First-principles data

C6H15AgF6N3P (space group P-1) | r²SCAN+rVV10 | compression modulus: 19 GPa
BaGa2O6Si (space group C2/c) | DFT (r2SCAN) | band gap pressure coefficient: 16.7 meV/GPa | calculated change in band gap per unit volumetric strain: -1.20 eV | calculated dE_g^dir/d ln V: -1.66 eV | B: 71.9 GPa
kröhnkite-type Na2Cd(SeO4)2·2H2O | hybrid DFT (HSE06) | calculated bandgap: 5.14 eV
ScSiZn2 (space group P4/mmm) | DFT (r2SCAN) | average atomic basin volume of scandium from Bader analysis: 10.7 Å³ | average atomic basin volume of zinc from Bader analysis: 15.6 Å³ | average atomic basin volume of silicon from Bader analysis: 20.8 Å³
IrTa (space group Pmma) | DFT (r2SCAN) | ΔE_f: -0.64 eV atom⁻¹
CuZnP4O12 (space group C2/c) | hybrid DFT (HSE06) | calculated bandgap: 4.37 eV
BMnY (space group P4/nmm) | r²SCAN+rVV10 | average atomic basin volume of yttrium from Bader analysis: 21.8 Å³ | average atomic basin volume of manganese from Bader analysis: 10.9 Å³ | average atomic basin volume of boron from Bader analysis: 16.9 Å³
Ca3In2O18Se6 (space group R-3c) | DFT (r2SCAN) | shortest Se–O bond length: 1.67 angstrom | shortest In–O bond length: 2.15 angstrom | shortest Ca–O bond length: 2.42 angstrom
Br7Cs4Ga (space group C2) | r²SCAN+rVV10 | ΔE_f: -1.65 eV atom⁻¹
CoH6MgNa (space group F-43m) | DFT (r2SCAN) | average atomic basin volume of sodium from Bader analysis: 7.5 Å³ | average atomic basin volume of magnesium from Bader analysis: 6.0 Å³ | average atomic basin volume of cobalt from Bader analysis: 11.3 Å³ | average atomic basin volume of hydrogen from Bader analysis: 7.6 Å³
Am3CrN5 (space group I4/mcm) | DFT (r2SCAN) | calculated E_g (with SOC): 0.00 eV
La2AgGaSe5 (space group Cmc21) | r²SCAN+rVV10 | n(Ag 4d) per atom summed over filled states: 9.9 | silver 4d band centre (filled states only, valence band top at zero): -3.07 eV | n(La 5d) per atom summed over filled states: 1.8 | n(La 4f) per atom summed over filled states: 0.2 | lanthanum 4f band centre (filled states only, valence band top at zero): -1.42 eV | n(Ga 4s) per atom summed over filled states: 1.0